{"formula": "Ca₂AlSi₂", "sg": "P4/mbm, #127", "xc": "r²SCAN", "11 component of the elastic stiffness tensor in Voigt notation [GPa]": 110, "12 component of the elastic stiffness tensor in Voigt notation [GPa]": 43.5, "13 component of the elastic stiffness tensor in Voigt notation [GPa]": 30.3, "33 component of the elastic stiffness tensor in Voigt notation [GPa]": 141, "44 component of the elastic stiffness tensor in Voigt notation [GPa]": 59.7, "66 component of the elastic stiffness tensor in Voigt notation [GPa]": 67.6}
{"formula": "Y₃Zn₂Al₉", "sg": "Immm, #71", "xc": "r²SCAN", "11 component of the elastic stiffness tensor in Voigt notation [GPa]": 152, "12 component of the elastic stiffness tensor in Voigt notation [GPa]": 56.8, "13 component of the elastic stiffness tensor in Voigt notation [GPa]": 42.0, "22 component of the elastic stiffness tensor in Voigt notation [GPa]": 134, "23 component of the elastic stiffness tensor in Voigt notation [GPa]": 60.9, "33 component of the elastic stiffness tensor in Voigt notation [GPa]": 135}
{"formula": "La4CuZn", "sg": "P4/mmm", "xc": "r²SCAN", "11 component of the elastic stiffness tensor in Voigt notation [GPa]": 68.5, "12 component of the elastic stiffness tensor in Voigt notation [GPa]": 20.9, "13 component of the elastic stiffness tensor in Voigt notation [GPa]": 25.3, "33 component of the elastic stiffness tensor in Voigt notation [GPa]": 49.5, "44 component of the elastic stiffness tensor in Voigt notation [GPa]": 25.9, "66 component of the elastic stiffness tensor in Voigt notation [GPa]": 20.2}
{"formula": "Ho₆Zn₂₃", "sg": "Fm-3m, #225", "xc": "r²SCAN", "11 component of the elastic stiffness tensor in Voigt notation [GPa]": 136, "12 component of the elastic stiffness tensor in Voigt notation [GPa]": 62.8, "44 component of the elastic stiffness tensor in Voigt notation [GPa]": 60.4}
{"formula": "C₆H₈N₄O₂", "sg": "P2₁/c, #14", "xc": "r²SCAN+rVV10", "11 component of the elastic stiffness tensor in Voigt notation [GPa]": 30.9, "12 component of the elastic stiffness tensor in Voigt notation [GPa]": 16.5, "13 component of the elastic stiffness tensor in Voigt notation [GPa]": 21.0, "22 component of the elastic stiffness tensor in Voigt notation [GPa]": 66.0, "23 component of the elastic stiffness tensor in Voigt notation [GPa]": 23.6, "33 component of the elastic stiffness tensor in Voigt notation [GPa]": 83.4}
{"formula": "YFe₂GeSi", "sg": "I4mm, #107", "xc": "r²SCAN", "11 component of the elastic stiffness tensor in Voigt notation [GPa]": 184, "12 component of the elastic stiffness tensor in Voigt notation [GPa]": 99.0, "13 component of the elastic stiffness tensor in Voigt notation [GPa]": 74.5, "33 component of the elastic stiffness tensor in Voigt notation [GPa]": 220, "44 component of the elastic stiffness tensor in Voigt notation [GPa]": 69.1, "66 component of the elastic stiffness tensor in Voigt notation [GPa]": 92.2}
{"formula": "HfTa₃Si₂", "sg": "Fmm2, #42", "xc": "r²SCAN", "11 component of the elastic stiffness tensor in Voigt notation [GPa]": 351, "12 component of the elastic stiffness tensor in Voigt notation [GPa]": 132, "13 component of the elastic stiffness tensor in Voigt notation [GPa]": 122, "22 component of the elastic stiffness tensor in Voigt notation [GPa]": 381, "23 component of the elastic stiffness tensor in Voigt notation [GPa]": 113, "33 component of the elastic stiffness tensor in Voigt notation [GPa]": 389}
{"formula": "BaAlSi", "sg": "P-6m2, #187", "xc": "r²SCAN", "11 component of the elastic stiffness tensor in Voigt notation [GPa]": 123, "12 component of the elastic stiffness tensor in Voigt notation [GPa]": 31.8, "13 component of the elastic stiffness tensor in Voigt notation [GPa]": 21.9, "33 component of the elastic stiffness tensor in Voigt notation [GPa]": 82.3, "44 component of the elastic stiffness tensor in Voigt notation [GPa]": 37.8}
{"formula": "CuZnF₅", "sg": "C2/c, #15", "xc": "r²SCAN", "11 component of the elastic stiffness tensor in Voigt notation [GPa]": 177, "12 component of the elastic stiffness tensor in Voigt notation [GPa]": 28.7, "13 component of the elastic stiffness tensor in Voigt notation [GPa]": 71.4, "22 component of the elastic stiffness tensor in Voigt notation [GPa]": 143, "23 component of the elastic stiffness tensor in Voigt notation [GPa]": 48.1, "33 component of the elastic stiffness tensor in Voigt notation [GPa]": 153}
{"formula": "Li₄CrSbO₆", "sg": "C2, #5", "xc": "r²SCAN+U", "46 component of the elastic stiffness tensor in Voigt notation [GPa]": -22.5}
{"formula": "Ti₂InC", "sg": "P6₃/mmc, #194", "xc": "r²SCAN", "11 component of the elastic stiffness tensor in Voigt notation [GPa]": 305, "12 component of the elastic stiffness tensor in Voigt notation [GPa]": 70.7, "13 component of the elastic stiffness tensor in Voigt notation [GPa]": 57.4, "33 component of the elastic stiffness tensor in Voigt notation [GPa]": 266, "44 component of the elastic stiffness tensor in Voigt notation [GPa]": 93.2}
{"formula": "La₂B₅", "sg": "C2/c, #15", "xc": "r²SCAN", "46 component of the elastic stiffness tensor in Voigt notation [GPa]": -39.0}